First-principles data

[PBE0] monoclinic HfO2 (space group No. 14), nitrogen-for-oxygen substitution adjacent to a titanium-for-hafnium substitution: metastable ε(2+/+) − E_v = 2.31 eV